Simulation summary

Q: What does rVV10 give for Sr2CuCl4I2 (I4/mmm)?
A: The electronic density of states near the Fermi level (within about 0.2 eV) is 0.479 states/eV per atom.

Q: What does DFT-LDA give for Na6CSe (P-6m2)?
A: The electronic density of states near the Fermi level (within about 0.2 eV) is 0.174 states/eV per atom.

Task: estimate the PW91 result for a free-standing 2D crystal of rhenium ditelluride.
Answer: electronic density of states near the Fermi level (within about 0.2 eV) 0.668 states/eV per atom

Q: What does r2SCAN meta-GGA give for Zr2InC MAX phase (P63/mmc) (-3% uniaxial strain along [0001], other dimensions held)?
A: The electronic density of states near the Fermi level (within about 0.2 eV) is 0.277 states/eV per atom.

Task: estimate the DFT (PBE) result for ZrNb2CN2 (I4/mmm).
Answer: electronic density of states near the Fermi level (within about 0.2 eV) 0.402 states/eV per atom

Q: What does DFT (PBE) give for P4As (I4/mmm)?
A: The electronic density of states near the Fermi level (within about 0.2 eV) is 0.371 states/eV per atom.

Q: What does DFT (PBEsol) give for a free-standing 2D crystal of HfMoSe2Te2?
A: The electronic density of states near the Fermi level (within about 0.2 eV) is 0.583 states/eV per atom.

Task: estimate the DFT (PBE) result for MgCuPBr (Pmm2) (fixed MgCuPI cell).
Answer: electronic density of states near the Fermi level (within about 0.2 eV) 0.355 states/eV per atom and ⟨v_F⟩ 3.961 10⁵ m/s

Q: What does PBE+D3(BJ) give for MoOS (P4/nmm)?
A: The electronic density of states near the Fermi level (within about 0.2 eV) is 0.573 states/eV per atom, the shear modulus (VRH average) is 25.20 GPa, the Hill-averaged Young's modulus is 68.79 GPa, the c11 is 229.4 GPa, the c12 is 161.2 GPa and the c13 is 25.63 GPa.

Task: estimate the DFT (PBE) result for In3BP2As2 (R3m).
Answer: electronic density of states near the Fermi level (within about 0.2 eV) 0.037 states/eV per atom, shear modulus (VRH average) 27.56 GPa, Hill-averaged Young's modulus 71.88 GPa, c11 90.41 GPa, c12 46.29 GPa and c13 35.57 GPa

Task: estimate the DFT (PBE) result for Hf4CN (I-4m2) (biaxial ε_∥ = -0.75%, (001) plane).
Answer: electronic density of states near the Fermi level (within about 0.2 eV) 0.370 states/eV per atom

Q: What does DFT-LDA give for Li2SrGa2 (I4/mmm) (+3% biaxial strain in (001), no Poisson relaxation)?
A: The electronic density of states near the Fermi level (within about 0.2 eV) is 0.324 states/eV per atom.